Relaxed structures from a DFT study of N on O's site near the interface of amorphous HfO2 on amorphous InGaZn4O7

They can include metastable forms and reference structures, such as a clean host or a free molecule. Learned potentials proposed many of the starting structures, and made any amorphous part.

A periodic cell (Ga22Hf80In22NO313Zn88, charge +2, net moment 1 μB), relaxed in HSE06:
526
Lattice="11 11 0 -11 11 0 0 0 26.5684" pbc="T T T"
O -6.701 8.609 0.073
O 4.372 8.575 0.145
O -0.028 7.064 0.529
In 2.456 13.634 0.542
O 2.933 6.466 0.638
O 2.905 17.451 0.648
O -0.094 18.07 0.569
In 1.485 2.465 0.837
O -1.257 9.417 0.78
O -4.32 8.895 0.882
O 6.772 8.958 0.897
Zn 0.236 10.742 0.865
O -1.325 20.49 0.891
Zn 0.121 21.778 1.048
Zn -3.662 7.041 1.101
Zn -3.655 18.07 1.116
Zn -5.378 12.695 1.197
O -4.843 5.489 1.317
Zn 5.923 12.686 1.306
O 1.448 15.304 1.314
O -4.859 16.503 1.346
Zn -8.194 8.344 1.414
Zn 2.827 8.332 1.435
O 1.317 4.426 1.455
In -3.004 10.327 1.47
O -5.976 10.89 1.501
O 5.111 10.911 1.55
O -9.22 9.915 1.565
O 1.821 9.909 1.569
In 7.965 10.494 1.601
Zn 4.407 6.076 1.946
N -0.651 12.239 1.882
Zn 4.445 17.09 1.941
O -0.095 1.567 2.044
Zn -0.78 7.888 2.155
Zn -7.776 11 2.234
Zn 3.296 10.967 2.228
Zn -0.846 18.942 2.188
O -1.927 11.955 2.311
O 7.861 12.385 2.372
O 2.616 12.824 2.442
Zn 5.545 9.098 2.526
Zn -5.504 9.174 2.52
O -8.315 12.87 2.454
O 5.43 14.123 2.467
O -2.096 15.216 2.639
O -2.09 4.094 2.695
Zn -4.07 4.289 2.683
O -5.354 13.907 2.653
Zn -4.124 15.355 2.724
Ga -1.658 2.336 2.796
O -2.552 7.263 2.754
O -2.575 18.241 2.777
O -6.793 7.822 2.863
O 4.201 7.803 2.896
Ga -1.295 13.71 2.938
Zn 1.556 16.141 3.054
Zn 1.52 5.133 3.193
O -3.914 10.062 3.482
O 3.546 5.355 3.586
O 0.156 6.489 3.634
O 7.032 9.922 3.581
O 3.521 16.405 3.56
O 0.182 17.444 3.635
Zn 1.034 1.867 3.727
In -7.159 14.174 3.691
In 3.848 14.243 3.731
Zn 1.217 12.819 3.801
O -0.714 9.165 3.891
O -0.718 20.134 3.937
O -7.008 10.587 4.05
In -1.951 5.706 4.102
O 3.975 10.633 4.076
In -1.971 16.786 4.16
O 1.803 3.525 4.425
Zn -2.751 8.714 4.383
Zn -5.229 11.247 4.417
Zn 5.803 11.243 4.374
O 1.825 14.562 4.385
O -0.977 1.872 4.526
O -0.76 12.992 4.537
O -3.914 4.883 4.585
Ga 3.624 6.994 4.64
O 2.209 8.339 4.609
Zn 8.249 8.776 4.558
O -3.886 15.863 4.618
Ga 3.626 18.023 4.616
O 2.214 19.354 4.592
Zn 10.217 10.93 4.735
Zn -0.794 10.956 4.683
Ga 0.418 7.941 4.753
Ga 0.446 18.905 4.754
O 5.082 13.111 5.026
O -9.695 11.301 5.105
O 1.301 11.291 5.12
O -5.967 13.098 5.092
Ga -8.249 10.019 5.207
Ga 2.761 9.998 5.218
Zn 6.455 14.373 5.539
O -2.697 7.214 5.627
Zn -4.592 14.366 5.552
O -5.917 7.407 5.67
O 5.082 7.39 5.691
O -2.713 18.206 5.696
O -0.929 4.971 5.833
Zn 1.09 15.721 5.843
O -0.925 15.984 5.843
Zn 1.084 4.686 5.882
Zn -1.383 3.069 6.106
Zn -4.453 6.163 6.059
O 8.907 10.374 6.076
O -2.056 10.461 6.052
Zn -4.463 17.146 6.11
O 2.442 6.093 6.217
Zn -1.369 14.111 6.225
O 2.447 17.099 6.184
O -4.958 10.843 6.38
O 6.035 10.864 6.369
O 0.106 7.939 6.559
O 0.12 18.914 6.563
Ga 1.217 1.359 6.654
Ga 1.207 12.364 6.676
O -3.155 13.417 6.71
O 7.823 13.414 6.728
Zn -5.658 8.956 6.823
Zn 5.387 8.986 6.752
Zn -6.299 12.295 6.804
Zn 4.708 12.335 6.758
O 0.52 3.017 6.917
O -7.692 9.489 6.914
O 3.326 9.472 6.918
Ga -3.281 11.506 6.937
Ga 7.719 11.505 6.928
O 0.55 14.044 6.92
O -5.606 15.534 6.913
O 5.386 15.516 6.887
In -1.521 6.585 7.299
Zn -0.783 9.588 7.349
In -1.513 17.589 7.345
O -8.124 12.111 7.409
O 2.885 12.11 7.379
Zn -0.756 20.568 7.357
Zn 3.725 5.313 7.5
Zn 2.013 7.692 7.544
Zn 3.744 16.339 7.472
Zn 2.038 18.694 7.54
O 0.081 0.342 7.688
O 0.073 11.363 7.706
O -3.357 5.562 7.964
O -3.339 16.537 8.005
O -4.704 8.353 8.419
O 6.356 8.353 8.362
Ga -8.31 10.467 8.505
Ga 2.696 10.475 8.485
O -5.731 13.037 8.519
O 5.253 13.053 8.499
In -4.426 14.697 8.478
In 6.578 14.712 8.457
Zn 0.664 3.91 8.717
O -0.303 5.591 8.705
O -1.606 8.427 8.721
O -3.287 11.27 8.743
O 7.708 11.271 8.736
Zn 0.693 14.924 8.731
O -0.303 16.587 8.738
O -1.603 19.41 8.727
O 3.49 6.92 8.843
O 1.436 9.149 8.803
O 3.5 17.904 8.768
O 1.435 20.134 8.822
O 2.637 4.172 8.894
O 2.646 15.177 8.916
Zn -7.665 13.374 9.222
Zn 3.348 13.383 9.219
Ga 0.256 0.943 9.433
Ga 0.271 11.953 9.45
Zn 4.65 8.366 9.477
In -4.228 6.524 9.594
O -6.798 10.257 9.643
O 4.212 10.268 9.612
Zn -5.239 11.54 9.635
Zn 5.762 11.558 9.6
In -4.227 17.484 9.626
Zn -6.411 8.323 9.675
O -0.29 2.616 9.807
In -3.278 9.371 9.82
In 7.706 9.369 9.799
O -8.944 11.807 9.822
O 2.076 11.81 9.814
O -0.276 13.629 9.81
O -5.627 15.926 10.036
O 5.387 15.961 10.051
In -0.066 8.972 10.278
In -0.09 19.966 10.269
Ga -0.69 5.949 10.441
O -0.866 10.924 10.396
O 10.113 10.903 10.369
Zn -2.707 12.373 10.435
Zn 8.27 12.374 10.427
O -3.609 14.145 10.422
O 7.368 14.144 10.404
In 3.33 16.571 10.433
In 3.314 5.539 10.452
Ga -0.703 16.941 10.47
O -2.535 6.14 10.845
O 6.083 8.01 10.86
O -4.755 8.064 10.925
O -2.545 17.131 10.89
O 0.566 7.154 11.011
O -6.912 13.119 11.047
O -4.051 11.024 11.102
O 6.913 11.009 11.083
O 4.079 13.139 11.056
O 0.509 18.174 11.062
Zn -5.414 14.369 11.381
Zn 5.576 14.392 11.384
O -1.992 8.895 11.483
In 3.35 11.017 11.544
O -2.061 19.893 11.477
Zn -2.55 4.3 11.609
O -7.247 7.343 11.581
In -7.659 11.03 11.554
O -0.552 4.585 11.694
Zn -2.541 15.287 11.652
O -0.524 15.584 11.721
Zn -0.223 2.651 11.767
Zn -0.228 13.645 11.771
O 1.611 9.849 11.923
O 3.717 6.957 12.035
O -9.415 9.91 11.955
O 2.326 4.628 12.076
Zn 2.054 7.99 12.145
Zn 2.037 19.048 12.111
Zn 9.451 10.644 12.238
O 2.434 15.739 12.153
Zn -1.546 10.645 12.261
O -1.899 12.628 12.314
O 9.091 12.62 12.282
Zn -8.244 13.7 12.416
Zn 2.76 13.73 12.4
Zn -2.717 7.418 12.499
Ga -5.815 8.039 12.581
Ga 5.176 7.968 12.575
O -6.24 9.839 12.625
O 4.729 9.757 12.578
Zn -2.677 18.413 12.55
Zn 6.384 10.802 12.938
O 1.022 1.882 12.988
Zn -4.569 10.834 12.96
O 1.046 12.867 12.958
Zn 0.576 5.456 13.063
Zn 0.589 16.49 13.087
O -5.843 15.036 13.177
O 5.149 15.02 13.207
O -4.468 7.045 13.406
O 6.562 7.047 13.412
O -2.816 4.114 13.528
O 3.749 11.949 13.462
O -7.299 12.005 13.468
Zn 3.494 5.123 13.629
O -2.8 15.125 13.571
O 1.383 7.139 13.744
Zn -9.95 10.907 13.712
Zn 1.058 10.871 13.688
O 1.462 18.164 13.723
O 6.546 12.626 13.795
O -4.445 12.652 13.803
Ga 8.269 13.287 13.845
Zn 3.487 15.993 13.828
Zn -4.496 5.117 13.946
O -1.481 6.681 13.859
O -0.791 9.991 13.91
Ga -2.714 13.295 13.883
O -1.419 17.679 13.879
O -0.79 20.989 13.879
Zn -4.496 16.11 13.977
Zn -0.276 8.119 14.328
O -3.806 9.604 14.295
O 7.173 9.605 14.29
Zn -0.225 19.143 14.308
O 2.959 3.245 14.426
O 2.94 14.16 14.417
O -0.068 4.286 14.624
O -6.495 8.167 14.629
Zn -6.923 10.309 14.596
Zn 4.083 10.263 14.598
O -0.062 15.288 14.633
O 4.525 8.205 14.701
Hf 4.814 13.224 14.708
Hf -6.188 13.268 14.686
O 2.19 9.735 14.879
O -8.797 9.767 14.915
Hf 1.14 2.719 14.993
Hf 1.103 13.679 14.988
O 9.292 12.532 15.17
O -1.689 12.554 15.212
Hf -1.741 5.264 15.305
Hf -1.717 16.275 15.346
O 3.104 5.777 15.438
Hf 2.568 7.724 15.386
Hf -2.239 10.322 15.421
Hf 8.75 10.337 15.381
Hf 2.588 18.738 15.399
Hf -4.472 7.861 15.51
Hf 6.515 7.863 15.519
O 3.042 16.767 15.542
O -3.753 5.902 15.597
O 0.952 11.845 15.596
O -10.035 11.888 15.623
O -3.729 16.919 15.615
O -6.228 11.711 16.015
O 4.774 11.678 16.025
O -5.889 14.793 16.047
O 0.637 7.936 16.138
O -2.537 8.348 16.137
O 5.044 14.774 16.076
O 0.643 18.941 16.119
O -2.525 19.36 16.115
O -2.836 3.767 16.201
O -2.816 14.787 16.246
O -3.458 11.465 16.582
O 7.548 11.455 16.574
O -0.74 21.003 16.628
O -0.75 9.972 16.685
O 1.829 3.328 16.826
O 1.8 14.306 16.8
Hf 1.308 10.244 16.857
Hf -9.685 10.278 16.87
O -5.614 6.577 17.012
O 5.372 6.556 17.017
O -5.156 9.118 16.973
O 5.872 9.091 17.018
Hf 3.379 4.65 17.116
O -1.224 6.006 17.082
O -1.183 17.028 17.134
O -8.087 8.741 17.18
O 2.911 8.753 17.152
Hf -2.284 13.095 17.24
Hf 8.735 13.088 17.193
Hf 3.345 15.635 17.225
Hf -4.42 4.722 17.357
Hf -4.415 15.729 17.379
Hf -0.897 19.037 17.447
Hf -0.875 7.982 17.5
Hf -5.168 11.076 17.667
Hf 5.841 11.057 17.674
O -0.768 3.501 18.037
O -9.071 11.691 18.101
O 1.924 11.67 18.067
O -0.78 14.507 18.086
Hf -6.511 7.922 18.18
Hf 4.462 7.924 18.169
O -0.885 1.024 18.311
O 2.949 6.223 18.331
O -0.884 12.017 18.299
O 7.23 13.839 18.298
O -3.765 13.876 18.358
Hf 0.887 2.295 18.509
Hf 0.888 13.276 18.475
O -6.139 15.256 18.5
O 4.893 15.281 18.534
O 3.002 17.242 18.451
O 0.429 9.282 18.641
O 0.38 20.325 18.62
O -3.327 5.825 18.744
O -3.321 16.833 18.762
O -2.224 19.64 18.936
O -2.22 8.649 18.967
O -6.268 9.872 18.971
O 4.697 9.876 18.967
O 7.449 11.231 19.036
O -3.548 11.283 19.05
O 2.279 3.782 19.236
Hf -1.446 5.094 19.166
O 0.166 6.695 19.229
O -5.931 12.48 19.221
O 5.102 12.479 19.22
O 2.313 14.798 19.171
Hf -1.443 16.111 19.201
O 0.271 17.779 19.363
Hf -1.695 10.618 19.59
Hf 9.317 10.6 19.573
O 5.602 7.403 19.823
O -5.405 7.415 19.869
Hf 1.793 5.662 20.06
Hf -6.849 14.215 20.079
Hf 4.175 14.235 20.116
Hf 1.813 16.617 20.165
Hf -3.358 7.645 20.295
Hf 7.636 7.641 20.262
Hf -3.821 12.986 20.34
Hf 7.176 12.971 20.268
O -2.379 3.59 20.361
Hf 1.086 8.845 20.429
O -2.371 14.633 20.443
Hf 1.031 19.721 20.387
O 0.586 1.964 20.512
O 0.574 12.954 20.45
O 2.688 7.558 20.642
O -8.615 10.242 20.61
O 2.382 10.36 20.595
Hf -6.659 10.953 20.568
Hf 4.346 10.973 20.561
O -0.098 4.637 20.744
O -0.089 15.63 20.761
O 2.646 18.481 20.84
O -2.043 12.139 20.885
O 8.926 12.094 20.866
O -2.086 6.341 20.984
O -0.173 10.357 21.042
O -2.053 17.373 20.951
O -0.165 21.29 21.038
O 3.314 12.685 21.134
O -5.137 14.41 21.111
O 5.905 14.399 21.111
O 3.536 4.991 21.172
O -7.713 12.634 21.165
O -2.687 9.53 21.324
O 8.312 9.488 21.3
O 3.431 15.804 21.327
O -4.871 11.514 21.464
O 6.141 11.513 21.451
Hf -1.028 2.713 21.558
Hf -0.959 13.749 21.558
Hf -6.322 7.37 21.73
Hf 4.66 7.353 21.653
Hf -9.468 11.681 21.815
Hf 1.544 11.788 21.835
O -6.269 9.425 21.895
O 4.713 9.414 21.871
O -0.076 7.947 22.032
O 6.688 7.923 22.141
O -0.07 18.895 22.06
O -4.287 7.95 22.174
O 1.364 5.904 22.297
O 1.321 16.776 22.411
Hf -0.794 5.853 22.459
Hf -0.869 16.877 22.512
O -5.26 5.877 22.681
O 5.667 5.863 22.677
Hf -4.373 9.995 22.689
Hf 6.619 9.982 22.655
O 7.853 13.539 22.747
O 1.397 13.932 22.741
O -3.259 13.469 22.757
O -0.2 1.135 22.948
O 1.508 9.687 22.943
Hf -1.101 9.876 22.876
Hf -1.107 20.799 22.864
O 1.727 3.231 22.97
O -9.547 9.676 23.019
Hf -4.522 15.048 22.975
Hf 6.471 15.038 22.984
Hf 2.932 4.673 23.114
O -0.197 12.004 23.058
O -0.713 3.911 23.19
O -0.849 14.899 23.246
Hf 2.657 15.34 23.226
O 3.527 7.255 23.339
O -7.409 7.421 23.426
Hf 1.503 7.674 23.423
O -2.809 16.463 23.447
Hf 1.549 18.617 23.427
O 4.524 14.412 23.514
O -2.776 5.391 23.56
O 8.27 10.813 23.602
O 2.659 11.805 23.607
O -6.425 14.45 23.607
O -2.745 10.841 23.659
O -8.679 11.928 23.747
O -2.154 8.231 23.79
O -2.173 19.197 23.769
Hf -3.905 7.062 24.123
Hf 7.059 7.064 24.096
O 5.749 11.573 24.203
O -5.308 11.609 24.332
Hf 0.49 2.473 24.474
O -0.032 6.695 24.452
O -4.905 8.905 24.512
O 6.043 8.89 24.489
O -0.079 17.705 24.484
Hf 7.759 12.487 24.61
Hf 4.155 12.727 24.62
Hf 0.29 13.455 24.57
Hf -3.34 12.501 24.655
O -0.205 9.678 24.786
Hf -7.046 12.853 24.79
O 2.39 16.689 24.8
O -0.331 20.698 24.802
Zn -1.904 4.136 24.886
O 2.448 5.659 24.85
Hf 1.861 10.427 24.885
Hf -9.255 10.383 24.98
O 6.878 14.401 25.005
O -3.898 14.566 25.015
Zn -2.004 15.201 24.959
O 2.304 14.061 25.075
O -1.52 2.152 25.155
O 2.172 8.448 25.217
O -5.436 6.111 25.289
O 5.565 6.13 25.275
O -1.569 13.035 25.268
O 2.026 19.368 25.279
Hf 3.864 7.149 25.447
Hf 3.855 18.121 25.455
O 2.303 2.884 25.551
Hf -1.138 8.053 25.626
Hf -1.176 19.065 25.646
O -0.061 4.106 25.726
O -7.416 11.004 25.735
O -0.171 15.175 25.717
O 3.668 11.004 25.761
O -2.81 6.979 25.923
O -2.842 17.968 25.91
O 0.772 0.859 26.046
O 1.023 11.984 26.014
Hf 5.527 10.117 26.093
Hf -5.537 10.157 26.052
Zn -5.185 15.414 26.258
Zn 5.75 15.365 26.283
Hf 1.085 5.582 26.393
O 7.104 11.543 26.415
O -6.137 13.714 26.351
Hf 1.026 16.624 26.355
O -3.891 11.554 26.547
O 4.541 13.647 26.461
